VASP (PBEsol with hybrid band edges) gives InSe-based alloy (GaSe fraction: 20%, dopant: Cd, doping level: 10^15/cm³, growth temp.: 650 °C, anion share: 0.6) a base-10 logarithm of the equilibrium solubility in cm⁻³ of 18.55 and a supersaturation of the dopant of -0.832 eV. VASP (PBEsol) predicts that lithium-doped ZnTe with a dopant concentration of 10^20.47 cm⁻³, annealed at 450 °C after growth at 1000 °C, an anion share of 0.8 and a hydrogen partial pressure of 10^0 bar has a base-10 logarithm of the equilibrium solubility in cm⁻³ of 21.10 and a supersaturation of the dopant of -0.116 eV. HSE (33% exact exchange) defect and phase energies in mass action gives zinc-doped GaP with a dopant concentration of 10^18.5 cm⁻³, annealed at 500 °C after growth at 1000 °C, an anion share of 0.6 and a hydrogen partial pressure of 10^−2 bar a base-10 logarithm of the equilibrium solubility in cm⁻³ of 19.65 and a supersaturation of the dopant of -0.541 eV. HSE (33% exact exchange) defect energies with mass action predicts that (Li, Ag)-codoped CuGaSe2 (10^16 and 10^20.7 cm⁻³, respectively) annealed at 400 °C following growth at 930 °C with anion share 1, copper share 0.8 and a hydrogen partial pressure of 10^−2 bar (remark: a lower limit) has a base-10 logarithm of the equilibrium solubility in cm⁻³ of 21.50. VASP (PBEsol with hybrid band edges) gives GaAs co-doped with 10^19 cm⁻³ Zn and 10^17.5 cm⁻³ O and grown at 875 °C with an anion share of 0.5 (remark: an upper limit) a base-10 logarithm of the equilibrium solubility in cm⁻³ of 10.00. HSE with 33% exact exchange gives CuInSe2 with Li impurities at 10^18 cm⁻³, obtained under growth conditions of T = 600 °C, anion share 1 and Cu share 0.7 (remark: a lower limit) a base-10 logarithm of the equilibrium solubility in cm⁻³ of 21.50. VASP (PBEsol with hybrid band edges) gives GaSb, doped with 10^20.4 cm⁻³ Mg and 10^15 cm⁻³ O, grown at 475 °C with anion share 0.9 (remark: an upper limit) a base-10 logarithm of the equilibrium solubility in cm⁻³ of 10.00. HSE (25% exact exchange in Si, 33% in Ge) defect energies with mass action gives Ga-doped Ge (10^20.4 cm⁻³) grown at 900 °C a base-10 logarithm of the equilibrium solubility in cm⁻³ of 20.72. HSE (33% exact exchange) defect and phase energies in mass action gives InP (dopant: Mg, doping density: 10^18.3/cm³, growth: 1000 °C at anion share 0.6) a base-10 logarithm of the equilibrium solubility in cm⁻³ of 19.80 and a supersaturation of the dopant of -0.329 eV. VASP (PBEsol) gives SnS (dopant: N, doping density: 10^17.5/cm³, growth: 400 °C at anion share 1) (remark: an upper limit) a base-10 logarithm of the equilibrium solubility in cm⁻³ of 10.00.